Calculated properties

Co2Cu2Ni [C2/m, no. 12]
functional: rev-vdW-DF2
remark: doubtful: it includes the strain energy of another functional's geometry
mixing energy relative to Co4Ni and Cu4Ni in the I4/m structure: 96.53 meV atom⁻¹